First-principles data

Ga4ZnMgO8 [F-43m], neutral missing Ga atom, 28 atoms per supercell, pure elements as reference by MACE-MPA-0 (machine-learned potential) => formation energy E_f 8.98 eV